DFT results

Ca2In2O5 (Pnma) / HSE06 (on a learned potential's structures, which DFT didn't relax again where its forces were small, with any size correction from that potential's own relaxations, and in HSE06's lattice) / migration barrier for interstitial H along the easiest path, by HSE06 0.48 eV
GaVO3 (P-1), ion: H, by: interstitial, directions: 1 / a search for hops corrected in HSE06 (with a learned potential, which alone relaxed some or all structures) / migration barrier for interstitial H along the easiest path, by HSE06 0.39 eV
ScGaSiO5 (Pnma), ion: H, by: interstitial, directions: 1 / a search for hops corrected in HSE06 (with a learned potential, which alone relaxed some or all structures) / migration barrier for interstitial H along the easiest path, by HSE06 0.2 eV
K3Ba3NbO7 (R3), ion: H, by: interstitial, directions: 1 / HSE06 (on a learned potential's structures, which DFT didn't relax again where its forces were small, with any size correction from that potential's own relaxations, and in HSE06's lattice) / migration barrier for interstitial H along the easiest path, by HSE06 0.75 eV